## wurtzite AlN (space group #186), Cd at the Al position, charge +1, spin 1, about C1 symmetry, nucleus: Al with 4 N at 1.87 to 1.91 Å, 1.91 Å from the atom with the most spin
HSE06 results
quadrupole coupling eQVzz/h of ²⁷Al: 5.33 MHz
field-gradient asymmetry η: 0.21
net spin on the atom (in its Voronoi cell): -0.003 electrons
net s spin on the atom (in its PAW sphere): -0.003 electrons
net p spin on the atom (in its PAW sphere): -0.004 electrons
net d spin on the atom (in its PAW sphere): 0.003 electrons